Simulation summary

- plasma-free ALD of Ru on Ru(0001) with Ru(CH2=CHCH=CH2)(C6H5C2H5) dosed first and O3 second, doses: 10 Pa for 2 s then 100 Pa for 10 s, with 5 s purges, PhEt: ethylbenzene: a mean-field microkinetic model on rev-vdW-DF2 (worse than guessing on published processes) (remark: this model missed its lab check; the precursor already loosens a ligand as it lands; the model has no sink for the precursor's carbon, so any that stays limits growth; no growth of Ru, with solid RuO2 favoured; that may be false, as this functional puts deposition too far uphill; the lack of growth may be false, as a ligand can't leave in the model) net Ru growth per cycle (200 °C) 0.00 atoms/nm²
- amorphous phase of In-Ga-Zn-O with 5:1:6 cation stoichiometry, In atom (bonded to 5 O; 2.82 Å from the defect) at interstitial H (charge +1; as a hydroxyl; nearest metals In at 2.6 Å, In at 2.6 Å, In at 2.7 Å, In at 2.8 Å and Zn at 3.5 Å): HSE06 on r2SCAN geometries (remark: such values missed their lab check, which had only other elements; a learned potential made the glass; includes a lasting rearrangement of the glass) quadrupole coupling C_Q of ¹¹⁵In 206 MHz
- a-InGaZnO4 model prepared by cooling at 270 K/ps, Ga atom (bonded to 4 O; 2.56 Å from the defect) at an O vacancy holding one H (charge +1; as H on metal; the missing O was bonded to 2 In and 2 Ga; nearest metals Ga at 1.9 Å, In at 2.2 Å, Ga at 2.6 Å, In at 2.8 Å and In at 3.5 Å): r²SCAN (remark: such values missed their lab check; a learned potential made the glass) quadrupole coupling C_Q of ⁷¹Ga 31.3 MHz, field-gradient asymmetry η 0.36
- beta-Si3N4 (P63/m), Pt at an interstitial site, charge -1, spin 1/2, about C3h symmetry, nucleus: N with 3 Si at 1.72 to 1.76 Å, 2.93 Å from the atom with the most spin, mean of 6 alike: HSE06 (remark: this charge is never the stable one) principal ¹⁴N hyperfine value (smallest in size) 4.70 MHz, principal ¹⁴N hyperfine value (middle in size) 4.74 MHz, principal ¹⁴N hyperfine value (largest in size) 9.27 MHz, core-polarization part of the isotropic ¹⁴N hyperfine coupling -1.33 MHz
- methylated amorphous SiO2 (a model of SiOCH), with 2.8 Si-CH3 and 1.4 OH per nm², full inhibitor layer of phenol (bound by phenol → C6H5O* + H*, opening a bond of the surface), 1.45 nm² cell, 3.4 molecules per nm²: r2SCAN+rVV10 (remark: one patch of a glass that a learned potential made; the layer with a gap isn't in its best packing; the slab may have a lower form; this layer may not form) diameter of the widest opening once the most weakly held molecule is removed 3.8 Å
- a-SiN:H ([H] = 20 at.%, cell composition Si44N62H26), reaction Si-N + H2S → Si-SH + H-N of one molecule with one Si-N bond, on average for 3 bonds taken as representative: rev-vdW-DF2 on r2SCAN+rVV10 geometries (remark: the same calculation in r2SCAN+rVV10 missed its lab check on reaction energies; the glass is a bond-switching model; many such bonds gave no path; at some sites the attacked bond doesn't fully break; at some sites it includes a lasting rearrangement of the glass) reaction energy (from the free gas and the empty glass, negative if favourable) 2.09 eV
- reaction Co(tmeda)Cl2* + SiCl3* → Co(tmeda)Cl* + SiCl4* on Co/Si-terminated CoSi(100), tmeda: tetramethylethylenediamine: harmonic transition-state theory on r2SCAN+rVV10//rev-vdW-DF2 (remark: the same calculation in rev-vdW-DF2 missed its lab check on barriers; the energy of spin polarization is rev-vdW-DF2's; the saddle has no imaginary mode on a rigid slab; may be too high, as its change with spin is borrowed; the barrier may be far too high, as the path may not begin at the reactant's lowest pose; the slab's lower magnetic state isn't used) log10 of the forward rate constant in s⁻¹ (200 °C, per site at unit coverages) -10.5, log10 of the forward rate constant in s⁻¹ (300 °C, per site at unit coverages) -6.2, log10 of the forward rate constant in s⁻¹ (400 °C, per site at unit coverages) -3.2
- an O vacancy near the interface of HfO2 on Si(001), 1.1 Å into the amorphous HfO2 from interface 1, the upper (001) face of Si against HfO2, at a site bonded to 2 Hf + 1 Si, Fermi level at the VBM of Si, against O2 molecules: r²SCAN (remark: one site in one model; not checked against measurements) formation energy (charge 0) 5.48 eV